When an In atom (bonded to 6 O at 2.10 to 2.36 Å) (the lower in coupling of 2 such) in amorphous indium gallium oxide with an atomic In:Ga ratio of 1:1 (defect-free, melt-quenched sample 3) is calculated with r2SCAN with semicore states (remark: such values missed their lab check, which had only other elements; a learned potential made the glass), the QCC C_Q for In-115 is 74 MHz.
When the gas-phase dissociative electron attachment e⁻ + TaCl2(NH2) → TaCl(NH2) + Cl⁻ is calculated with r2SCAN-D4//ωB97X-D3(BJ) (remark: not checked against measurements; a ground state's spin is unsure), the reaction threshold energy from thermochemistry at 0 K is 1.47 eV.
When a free-standing (111) film of 8 cation layers cut from polar orthorhombic (Pca21) HfO2 (polar axis c, with 4 H2O taken up on each face and 1 × (H⁺ taken off on the positive face and H⁺ added on the negative face) per 45 Å² cell) is calculated with LDA on r2SCAN+rVV10 geometries (remark: not checked against measurements), the surface formation energy (mean of both faces, relative to the crystal and free H2O at 0 K) is -0.75 J/m^2, the excess energy over the bulk monoclinic (P21/c) polymorph and free H2O molecules at 0 K is -82.1 meV per cation, the relative energy of the parent bulk polymorph, referenced to bulk monoclinic P21/c is 48.6 meV per cation and the ΔE per cell for H2O uptake by the bare film (ΔE < 0 is favorable) is -14.196 eV.
We ran HSE06 ΔSCF on a Si atom (bonded to 1 O at 1.61 Å, 1 F at 1.62 Å and 2 Si at 2.30 to 2.31 Å; bonded to the added F; 2.6 Å into the Si from the interface) at a regular Si-Si bond with added 2 F (charge 0; 0.6 Å into the Si from the interface) in a stack of SiO2 film on the Si(001) substrate in model 3 (remark: atoms' shifts narrowly missed their lab check; one small model of the interface; atoms move off their sites; the frozen core made Si's shifts 12% too large in test molecules) and found that its E_B(Si 2p, with defect) − E_B(Si 2p, same atom without defect) is 1.23 eV.
We ran r2SCAN on an O vacancy (charge +1; the missing O was bonded to 2 In, 1 Ga and 1 Zn; nearest metals In at 2.0 Å, In at 2.0 Å, Ga at 2.2 Å, Zn at 2.5 Å and Zn at 3.6 Å) in amorphous indium gallium zinc oxide with an atomic ratio of In:Ga:Zn = 1:3:2 (remark: not checked against measurements; a learned potential made the glass; this form is never the stable one in HSE06) and found that its overall ESR hyperfine broadening from In, Ga and H nuclei (standard deviation σ) is 411.6 mT, its standard deviation σ of the entire In, Ga and H hyperfine pattern in ESR after removing the nucleus with the largest contribution is 105.4 mT and its unpaired-spin participation ratio relative to the cell size (about 170 atoms) is 0.047.
We ran r2SCAN+rVV10 on a surface Rh atom (bonded to H and 9 Rh; level with the adsorbate-free surface's top heavy atom; one of 6 alike) beside reacted SiH3Cl (split into ClSi (on Rh) and 3 × H (on Rh)) on adsorbate-free Rh(111) (adsorption density 1.01 nm⁻²) (remark: other products may be lower) and found that its r(Rh-H) is 1.87 angstrom, its length of the shortest rhodium–rhodium bond is 2.61 angstrom and its longest Rh–Rh bond length is 2.74 angstrom.
We ran r2SCAN on migration of the Pt interstitial in tetragonal TiAlN2 in I41/amd (ordered alloy) (remark: not checked against measurements) and found that its migration barrier E_m (∥ [100]) is 2.13 eV, its migration energy for three-dimensional diffusion is 2.51 eV and its formation energy of the highest transition state for Pt migration, referenced to bulk Pt is 11.68 eV.
We ran r2SCAN on HSE06 geometries on a B_Ga-N_i pair in GaN (charge +2, spin 1/2, about Cs symmetry, nucleus: B with 3 N at 1.45 to 1.47 Å, part of the defect, 1.45 Å from the atom with the most spin) (remark: in a test radical the isotropic part was over 25% off the all-electron value) and found that its isotropic ¹¹B hyperfine coupling constant is -22.7 MHz and its A_dip(¹¹B) (A∥ = A_iso + 2A_dip) is 2.23 MHz.
When the gas-phase reaction CF2CCHCCF → CFCCHCCF + F is calculated with rev-vdW-DF2//PBE0-D3(BJ) (remark: not checked against measurements), the molar reaction enthalpy at 298 K is 481.7 kJ mol⁻¹.
We ran LAK ΔSCF on r2SCAN geometries on an O atom (neighbours Zn at 1.95 Å (which has 4 O), In at 2.09 Å (6 O), In at 2.11 Å (6 O)) in amorphous In-Zn oxide (In:Zn = 2:1) (defect-free, quenched sample 2) (remark: not checked against measurements; a learned potential made the glass) and found that its O 1s core-level shift (CLS) from the mean O binding energy in the pristine film is -0.53 eV.
We ran PBE0-D3(BJ)//ωB97X-D3(BJ) on the reactant complex of the gas-phase ligand exchange MoCl4 + SiH(CH3)3 → MoHCl3 + SiCl(CH3)3 (triplet) (remark: not checked against measurements) and found that its relative enthalpy at 298 K (vs. separated reactants) is -45.1 kJ mol⁻¹.
We ran r2SCAN+rVV10 on NO on hydroxylated α-cristobalite SiO2(101) with 4.9 Q3 silanols per nm² (adsorbed as the whole molecule, 0.61 per square nanometre) and found that its net Bader charge of the adsorbate is 0.01 e, its change in vacuum level on adsorption is -0.10 eV and its adsorbate magnetic moment, Hirshfeld spin analysis, magnitude is 0.97 Bohr magnetons.